Simulation summary

Within PET-MAD-S 1.6 (machine-learned potential), a substitutional Zn impurity (11-fold site) in hexagonal Ti in P6/mmm (1-in-36 replacement) is found to have a substitution energy E$_{sub}$ of -0.17 eV.
Fe substituting for Cr in V3Cr in P4/mmm (1 in 8) was studied in MS-B86bl (remark: doubtful: it includes the strain energy of another functional's geometry), where its substitution energy E$_{sub}$ equals -0.81 eV.
A substitutional Pb impurity at the La site (site 1 of 2) in cubic La$_2$O$_3$ in Ia$\bar{3}$ (1-in-16 replacement) was studied in GGA-PBEsol, where its substitution energy E$_{sub}$ equals 6.83 eV.
A substitutional Co impurity at the Al site in NiAs-type AlAs in P6$_3$/mmc (1-in-18 replacement) was studied in r²SCAN, where its substitution energy E$_{sub}$ equals 0.99 eV.
Zn substituting for Mg (next to 3 Mg, 1 Pd and 3 Rh) in Mg6Rh2Pd in P-3m1 (1 in 24) was studied in GGA-PBEsol, where its substitution energy E$_{sub}$ equals -0.17 eV.
Within PET-OMAD-S (machine-learned potential), a substitutional Zr impurity at the Ti site in tetragonal Pd$_2$Ti in I4/mmm (1-in-9 replacement) is found to have a substitution energy E$_{sub}$ of -0.22 eV.
A substitutional Au impurity at the Al site in L12 AlNi$_3$ (1-in-8 replacement) was studied in r²SCAN, where its substitution energy E$_{sub}$ equals 2.69 eV.
Au substituting for Ag in Y2AgSn in P4/mmm (1 in 8) was studied in r²SCAN, where its substitution energy E$_{sub}$ equals -0.95 eV.
Within GGA-PBEsol, a substitutional C impurity at the O site (6-fold site) in trigonal Ba$_3$Nb$_2$O$_9$Sr in P$\bar{3}$m1 (1-in-18 replacement) is found to have a substitution energy E$_{sub}$ of 8.42 eV.
A substitutional vanadium impurity at the Ti site in cubic BIr$_6$Ti$_2$ in Fm$\bar{3}$m (1-in-8 replacement) was studied in optB88-vdW (remark: doubtful: it includes the strain energy of another functional's geometry), where its substitution energy E$_{sub}$ equals 1.71 eV.
Within PET-OMat-S (machine-learned potential), a substitutional Zr impurity at the Sr site (13-fold site) in tetragonal BaSr$_3$Zn$_2$ in P4mm (1-in-12 replacement) is found to have a substitution energy E$_{sub}$ of 1.41 eV.
I substituting for Te (site 1 of 6) in In3SbTe6 in P21/m (1 in 24) was studied in rVV10, where its substitution energy E$_{sub}$ equals -0.31 eV.